Simulation summary

Formula  Symmetry  Theory  Magnetic moment per atom [μ_B/atom]
Hg4SiS6  Cc  r²SCAN+rVV10  0.00
ZnSiAs2  Pna2_1, orthorhombic  DFT (r2SCAN)  0.00
CaSiH  R-3m, rhombohedral  DFT (r2SCAN)  0.00
Rb2MoO3(SeO3)  Pnma  DFT (r2SCAN)  0.00
B1 LuTe  -  r²SCAN+rVV10  0.00
RbNa2TaS4  I-42m, tetragonal  DFT (r2SCAN)  0.00
LiMg2In  Pmmn, orthorhombic  DFT (PBE)  0.00
SrCaPb2S4  P21/m  DFT (r2SCAN)  0.00
Mg2B2O  R-3m, rhombohedral  DFT (r2SCAN)  0.00
Mg2TaN3  C2/c, monoclinic  DFT (r2SCAN)  0.00
CaNb2O6  P-31m  hybrid DFT (HSE06)  0.00
Pd3Zn4  Immm, orthorhombic  r²SCAN+rVV10  0.00
Sr2Mg2Au  Immm, orthorhombic  DFT (PBEsol)  0.00
Ti2O3(CNO)2  P-1, triclinic  r²SCAN+D4  0.00
In2AsSeI  P3m1  r²SCAN+rVV10  0.00
Na(H2S)(SeH)  C2/m, monoclinic  r²SCAN+rVV10  0.00
HfZr3Sb2  P-4m2  DFT (r2SCAN)  0.00
NaZn2ScO4  R3m, rhombohedral  hybrid DFT (HSE06)  0.00
Cs3InSe3  P6_3/m, hexagonal  DFT (r2SCAN)  0.00
ScHf3B2N3  P3m1, trigonal  DFT (r2SCAN)  0.00
HgBeCl3  C2/m  r²SCAN+rVV10  0.00
LuHBr  P4/nmm, tetragonal  r²SCAN+rVV10  0.00
Al2SiO5  Imm2, orthorhombic  DFT (r2SCAN)  0.00
ScAlTa2O8  Cm, monoclinic  DFT (r2SCAN)  0.00